{"compound": "polar orthorhombic (Pca21) Hf0.5Zr0.5O2 with Ti on 6.25% of the cation sites", "system": "(111) film at 0% biaxial strain, one quasi-random Hf15Zr15Ti2O64 cell, uniform polarization reversal with the polar and spacer layers swapping roles", "method": "PBEsol", "remark": "not checked against measurements; another path to the same state is lower", "ferroelectric switching barrier [meV per formula unit]": 69.1}
{"compound": "polar o-Hf₀.₅Zr₀.₅O₂ with 3.12% of the cations replaced by Mg and 1.56% of the O sites left vacant as compensation", "system": "(001) film at +2% biaxial strain, one quasi-random Zr16Hf15MgO63 cell, uniform polarization reversal with the polar and spacer layers swapping roles", "method": "r²SCAN+rVV10", "remark": "not checked against measurements; the path passes a structure below both polar states", "ferroelectric switching barrier [meV per formula unit]": 17.2}